Computed values

| Formula | Symmetry | System | Theory | Remark | Result |
|---|---|---|---|---|---|
| tantalum disilicide | P6222, no. 180 | Mo impurity, rich limits from the elemental reference phases or the onset of spontaneous vacancy formation, neglecting secondary compound phases | optB86b-vdW on r2SCAN geometries | the same calculation in r2SCAN missed its lab check; this route is in doubt | equilibrium E_a for Ta-vacancy-assisted diffusion from the ground-state site, Ta-rich 8.46 eV; activation energy for Ta-vacancy-mediated diffusion at equilibrium under Si-rich conditions, referenced to the most stable site 7.10 eV |
| tantalum(III) nitride | P-6m2, no. 187 | Cu impurity, rich limits from the elemental reference phases or the onset of spontaneous vacancy formation, neglecting secondary compound phases | PBEsol on r2SCAN geometries | the same calculation in r2SCAN missed its lab check | equilibrium E_a for Ta-vacancy-assisted diffusion from the ground-state site, Ta-rich 6.22 eV; activation energy for Ta-vacancy-mediated diffusion at equilibrium under N-rich conditions, referenced to the most stable site 3.55 eV |
| tantalum(IV) carbide | Fm-3m, no. 225 | Ni impurity, rich limits from the elemental reference phases or the onset of spontaneous vacancy formation, neglecting secondary compound phases | r2SCAN meta-GGA | this method missed its lab check; this route is in doubt | equilibrium E_a for Ta-vacancy-assisted diffusion from the ground-state site, Ta-rich 7.30 eV; activation energy for Ta-vacancy-mediated diffusion at equilibrium under C-rich conditions, referenced to the most stable site 5.87 eV |
| Ta2C | P-3m1 | dissolved Mo, rich limits set by the pure elements or spontaneous vacancies, ignoring other compounds | PBEsol on r2SCAN geometries | the same calculation in r2SCAN missed its lab check | equilibrium E_a for Ta-vacancy-assisted diffusion from the ground-state site, Ta-rich 8.95 eV; activation energy for Ta-vacancy-mediated diffusion at equilibrium under C-rich conditions, referenced to the most stable site 7.95 eV |
| Ta4N3 | I4/mmm, no. 139 | W impurity, ordered alloy, rich limits from the elemental phases or the onset of spontaneous vacancy formation, competing phases neglected | RPBE on r2SCAN geometries | the same calculation in r2SCAN missed its lab check; this route is in doubt | equilibrium E_a for Ta-vacancy-assisted diffusion from the ground-state site, Ta-rich 3.90 eV; activation energy for Ta-vacancy-mediated diffusion at equilibrium under N-rich conditions, referenced to the most stable site 3.81 eV |